Q: What does DD-RSH-CAM give for a Pt$_\text{Zr}$ center in polar orthorhombic zirconia?
A: The shortest Pt–O separation, defect charge -1 is 2.02 Å, the off-center distance of the Pt dopant, charge state -1 is 0.30 Å, the shortest Pt–O separation, defect charge -2 is 1.96 Å, the off-center distance of the Pt dopant, charge state -2 is 0.92 Å, the shortest Pt–O separation, defect charge -4 is 1.99 Å and the off-center distance of the Pt dopant, charge state -4 is 1.27 Å.